epsilon-Ag3Sn (Pmmn), -2% biaxial strain in the (001) plane by MACE-MPA-0 (machine-learned potential) → strain energy 3.872 meV per atom, average in-plane stress (tensile positive) -1.635 GPa
HfNb2N (P4/nmm, #129), +3% biaxial strain in the (001) plane by PBEsol → strain energy 23.81 meV per atom, average in-plane stress (tensile positive) 8.324 GPa
TaTe4 (P4/mcc), +1.12% shear strain between [110] and [001] by r2SCAN → strain energy 0.171 meV per atom, shear stress τ 0.158 GPa
cristobalite-type PNO (I212121, #24), -1% biaxial strain in the (010) plane by r2SCAN → strain energy 2.097 meV per atom, average in-plane stress (tensile positive) -2.113 GPa
GaB3Sb2As2 (Cm), -1% uniaxial strain along [010] by PET-OMAD-S (machine-learned potential) → strain energy 0.732 meV per atom, uniaxial tensile stress (negative in compression) -1.408 GPa
Cu3N (Pm-3m), +2.4% biaxial strain in the (110) plane, other dimensions held by PBEsol → strain energy 12.72 meV per atom, average in-plane stress (tensile positive) 6.186 GPa
KCaBr3 (Cmcm), -2.25% biaxial strain in the (001) plane by PBEsol → strain energy 3.754 meV per atom, average in-plane stress (tensile positive) -0.891 GPa
Cs2CoS2F (P-3m1), +2.25% uniaxial strain along [0001], other dimensions held by r2SCAN+rVV10 → strain energy 3.662 meV per atom, uniaxial tensile stress (negative in compression) 2.380 GPa
SrCu2O2 (I41/amd, #141), -2% uniaxial strain along [001] by r2SCAN → strain energy 2.755 meV per atom, uniaxial tensile stress (negative in compression) -2.924 GPa
VFeCoGa (F-43m, #216), -1.6% biaxial strain in the (001) plane by SevenNet-0 (machine-learned potential) → strain energy 2.239 meV per atom, average in-plane stress (tensile positive) -1.820 GPa
ordered Zr0.5Ti0.5S2 (P-3m1, #164), -0.75% biaxial strain in the (0001) plane by LDA → strain energy 1.542 meV per atom, average in-plane stress (tensile positive) -1.363 GPa
PdF3 (R-3c, #167), +5.4% shear strain between [1-100] and [11-20] by MACE-MPA-0 (machine-learned potential) → strain energy 2.752 meV per atom, shear stress τ 1.135 GPa
Cd4ZnS4Se (R3m, #160), +1.2% biaxial strain in the (0001) plane by r2SCAN → strain energy 2.283 meV per atom, average in-plane stress (tensile positive) 1.214 GPa
wurtzite CdTe, -0.5% uniaxial strain along [0001] by SCAN → strain energy -0.114 meV per atom, uniaxial tensile stress (negative in compression) -0.318 GPa
Sn2TiS2Se4 (P-3m1, #164), +3% biaxial strain in the (0001) plane by r2SCAN+D3(BJ) → strain energy 18.34 meV per atom, average in-plane stress (tensile positive) 3.893 GPa
NbAs (I41md, #109), +2.4% biaxial strain in the (100) plane by SOGGA11 → strain energy 13.44 meV per atom, average in-plane stress (tensile positive) 5.477 GPa